{"compound": "cubic RuAl", "space_group": "#221", "system": "V_Ru–S complex, S coordinated by 7 Ru and 4 Al, one Al displaced from its site onto the Ru sublattice, vacancy formation energy included, S referenced to S2 gas and removed Ru to elemental Ru", "method": "r2SCAN meta-GGA", "remark": "not checked against measurements", "solution energy (without zero-point energy) [eV]": 0.67, "solution energy (with zero-point energy) [eV]": 0.70}
{"compound": "gaseous Ge2H6⁻", "system": "doublet, anion of: digermane", "method": "ωB97X-D3(BJ)", "remark": "the ion is at best metastable", "highest Hirshfeld spin population on one lone H on the central Ge": 0.12, "Hirshfeld spin population on the germyl ligand": 0.50}
{"compound": "strontium-doped HfO2, antipolar orthorhombic phase (Pbca), 3.12% of cation sites doped, 1.56% of oxygen sites vacant as compensation", "system": "+2% biaxial strain relative to the polar phase's (111) plane, lowest-energy orientation for this phase, one Hf31SrO63 SQS cell", "method": "r2SCAN+rVV10", "remark": "not checked against measurements", "shortest edge of the pseudocubic cell [Å]": 5.061, "middle edge of the pseudocubic cell [Å]": 5.109, "longest edge of the pseudocubic cell [Å]": 5.281}
{"compound": "isolated slab with 8 metal-atom layers built from bulk ferroelectric Pca21 HfO2 in the (011) orientation", "system": "1 by 2 cell, polar axis c, positive face takes up 1 OH⁻ and negative face an equal number of H⁺ per 74 Å² cell", "method": "r2SCAN+rVV10", "remark": "not checked against measurements; sensitive to the arrangement of H; the k-mesh can miss a band edge", "ionisation energy (polarization's positive face) [eV]": 5.38, "ionisation energy (polarization's negative face) [eV]": 5.90, "electron affinity (polarization's positive face) [eV]": 2.32, "electron affinity (polarization's negative face) [eV]": 2.84, "calculated band gap (counting any surface states) [eV]": 3.06}